Calculated properties

According to a learned potential, which relaxed it where DFT didn't, YIrH6 (R-3m) has a MLIP-optimized volume of 8.13 Å³ per atom, an E_form (relaxed and evaluated with an ML potential) of -0.462 eV per atom and an energy above hull after MLIP-only relaxation of -38 meV per atom.

According to a learned potential, which relaxed it where DFT didn't, Rb3AuSnO5 (P-1) has a MLIP-optimized volume of 20.11 Å³ per atom, an E_form (relaxed and evaluated with an ML potential) of -1.416 eV per atom and an energy above hull after MLIP-only relaxation of 38 meV per atom.

According to a learned potential, which relaxed it where DFT didn't, ZrCl2 (C2/m) has a MLIP-optimized volume of 22.90 Å³ per atom and an E_form (relaxed and evaluated with an ML potential) of -1.802 eV per atom.

According to a learned potential, which relaxed it where DFT didn't, TmMg5Tl2In (Amm2) has a MLIP-optimized volume of 23.34 Å³ per atom, an E_form (relaxed and evaluated with an ML potential) of -0.186 eV per atom and an energy above hull after MLIP-only relaxation of 39 meV per atom.

According to a learned potential, which relaxed it where DFT didn't, CuBO3 (R-3c) has a MLIP-optimized volume of 8.38 Å³ per atom, an E_form (relaxed and evaluated with an ML potential) of -1.477 eV per atom and an energy above hull after MLIP-only relaxation of 240 meV per atom.

At the a learned potential, which relaxed it where DFT didn't level, BaPbFe2O6 (C2/m) shows a MLIP-optimized volume of 15.57 Å³ per atom, an E_form (relaxed and evaluated with an ML potential) of -1.753 eV per atom and an energy above hull after MLIP-only relaxation of 99 meV per atom.

At the a learned potential, which relaxed it where DFT didn't level, CaCo5Ga6 (P6/mmm) shows a MLIP-optimized volume of 14.33 Å³ per atom, an E_form (relaxed and evaluated with an ML potential) of -0.145 eV per atom and an energy above hull after MLIP-only relaxation of 215 meV per atom.

At the a learned potential, which relaxed it where DFT didn't level, GdO3H4Cl (C2/m) shows a MLIP-optimized volume of 11.40 Å³ per atom, an E_form (relaxed and evaluated with an ML potential) of -1.887 eV per atom and an energy above hull after MLIP-only relaxation of 43 meV per atom.

At the a learned potential, which relaxed it where DFT didn't level, Tl2PtS2 (Immm) shows a MLIP-optimized volume of 23.16 Å³ per atom, an E_form (relaxed and evaluated with an ML potential) of -0.353 eV per atom and an energy above hull after MLIP-only relaxation of 19 meV per atom.

According to the learned potential PET-MAD, at its own relaxed structure and not DFT's, CsLi2CuSe3 (P42/mmc) has a MLIP-optimized volume of 24.48 Å³ per atom, an E_form (relaxed and evaluated with an ML potential) of -0.923 eV per atom and an energy above hull after MLIP-only relaxation of 113 meV per atom.

According to a learned potential, which relaxed it where DFT didn't, Na2Fe5S8 (P-4) has a MLIP-optimized volume of 22.00 Å³ per atom, an E_form (relaxed and evaluated with an ML potential) of -0.564 eV per atom and an energy above hull after MLIP-only relaxation of 162 meV per atom.

According to a learned potential, which relaxed it where DFT didn't, KTi3Co2In6 (P6/mmm) has a MLIP-optimized volume of 20.82 Å³ per atom, an E_form (relaxed and evaluated with an ML potential) of -0.149 eV per atom and an energy above hull after MLIP-only relaxation of 102 meV per atom.

According to a learned potential, which relaxed it where DFT didn't, Ta3CAs (P3m1) has a MLIP-optimized volume of 14.97 Å³ per atom, an E_form (relaxed and evaluated with an ML potential) of -0.556 eV per atom and an energy above hull after MLIP-only relaxation of 149 meV per atom.

According to a learned potential, which relaxed it where DFT didn't, Er6NiSi2 (P-62m) has a MLIP-optimized volume of 23.27 Å³ per atom, an E_form (relaxed and evaluated with an ML potential) of -0.474 eV per atom and an energy above hull after MLIP-only relaxation of 79 meV per atom.

According to the learned potential PET-MAD, at its own relaxed structure and not DFT's, BaRhB (P4/nmm) has a MLIP-optimized volume of 24.25 Å³ per atom, an E_form (relaxed and evaluated with an ML potential) of -0.482 eV per atom and an energy above hull after MLIP-only relaxation of 16 meV per atom.

According to the learned potential PET-MAD, at its own relaxed structure and not DFT's, CaO2H2 (P63mc) has a MLIP-optimized volume of 9.91 Å³ per atom, an E_form (relaxed and evaluated with an ML potential) of -1.856 eV per atom and an energy above hull after MLIP-only relaxation of 166 meV per atom.

At the a learned potential, which relaxed it where DFT didn't level, GeReTe (R-3m) shows a MLIP-optimized volume of 21.05 Å³ per atom, an E_form (relaxed and evaluated with an ML potential) of 0.171 eV per atom and an energy above hull after MLIP-only relaxation of 246 meV per atom.

According to a learned potential, which relaxed it where DFT didn't, BaCoMnO4 (P63) has a MLIP-optimized volume of 15.62 Å³ per atom, an E_form (relaxed and evaluated with an ML potential) of -1.959 eV per atom and an energy above hull after MLIP-only relaxation of 228 meV per atom.

At the the learned potential PET-MAD, at its own relaxed structure and not DFT's level, NaRu2P2 (P4mm) shows a MLIP-optimized volume of 21.11 Å³ per atom, an E_form (relaxed and evaluated with an ML potential) of -0.594 eV per atom and an energy above hull after MLIP-only relaxation of 111 meV per atom.

According to the learned potential PET-OMATPES, at its own relaxed structure and not DFT's, CsKUF7 (Pmmn) has a MLIP-optimized volume of 19.96 Å³ per atom, an E_form (relaxed and evaluated with an ML potential) of -3.601 eV per atom and an energy above hull after MLIP-only relaxation of 27 meV per atom.

At the the learned potential PET-MAD, at its own relaxed structure and not DFT's level, Rh2CdTe (Fm-3m) shows a MLIP-optimized volume of 17.17 Å³ per atom, an E_form (relaxed and evaluated with an ML potential) of -0.045 eV per atom and an energy above hull after MLIP-only relaxation of 246 meV per atom.

According to a learned potential, which relaxed it where DFT didn't, TlSrFeO4 (C2/m) has a MLIP-optimized volume of 12.77 Å³ per atom, an E_form (relaxed and evaluated with an ML potential) of -1.795 eV per atom and an energy above hull after MLIP-only relaxation of 83 meV per atom.

According to a learned potential, which relaxed it where DFT didn't, NaLi3Cu2N2 (Pm) has a MLIP-optimized volume of 12.48 Å³ per atom, an E_form (relaxed and evaluated with an ML potential) of -0.193 eV per atom and an energy above hull after MLIP-only relaxation of 56 meV per atom.

According to a learned potential, which relaxed it where DFT didn't, Sr5Re2O12 (P-1) has a MLIP-optimized volume of 13.79 Å³ per atom, an E_form (relaxed and evaluated with an ML potential) of -2.593 eV per atom and an energy above hull after MLIP-only relaxation of -4 meV per atom.

According to the learned potential PET-MAD, at its own relaxed structure and not DFT's, CaPt4B4 (I4/m) has a MLIP-optimized volume of 13.45 Å³ per atom, an E_form (relaxed and evaluated with an ML potential) of -0.464 eV per atom and an energy above hull after MLIP-only relaxation of 53 meV per atom.

According to a learned potential, which relaxed it where DFT didn't, VCo3B4 (Pmn21) has a MLIP-optimized volume of 8.03 Å³ per atom, an E_form (relaxed and evaluated with an ML potential) of -0.419 eV per atom and an energy above hull after MLIP-only relaxation of 59 meV per atom.

At the a learned potential, which relaxed it where DFT didn't level, HfSnN2 (P3m1) shows a MLIP-optimized volume of 16.36 Å³ per atom, an E_form (relaxed and evaluated with an ML potential) of -0.703 eV per atom and an energy above hull after MLIP-only relaxation of 347 meV per atom.

According to a learned potential, which relaxed it where DFT didn't, BeAlBO4 (Cc) has a MLIP-optimized volume of 7.95 Å³ per atom, an E_form (relaxed and evaluated with an ML potential) of -2.933 eV per atom and an energy above hull after MLIP-only relaxation of 196 meV per atom.

At the a learned potential, which relaxed it where DFT didn't level, HP2O2F3 (P-1) shows a MLIP-optimized volume of 14.80 Å³ per atom, an E_form (relaxed and evaluated with an ML potential) of -2.017 eV per atom and an energy above hull after MLIP-only relaxation of 103 meV per atom.

According to a learned potential, which relaxed it where DFT didn't, MoN (P63/mmc) has a MLIP-optimized volume of 9.89 Å³ per atom, an E_form (relaxed and evaluated with an ML potential) of -0.202 eV per atom and an energy above hull after MLIP-only relaxation of 246 meV per atom.

According to the learned potential PET-MAD, at its own relaxed structure and not DFT's, Li5TlS4 (R-3m) has a MLIP-optimized volume of 17.52 Å³ per atom, an E_form (relaxed and evaluated with an ML potential) of -1.161 eV per atom and an energy above hull after MLIP-only relaxation of 55 meV per atom.

According to the learned potential PET-OMATPES, at its own relaxed structure and not DFT's, Li2V8O5N5 (P-6m2) has a MLIP-optimized volume of 8.39 Å³ per atom, an E_form (relaxed and evaluated with an ML potential) of -1.882 eV per atom and an energy above hull after MLIP-only relaxation of 34 meV per atom.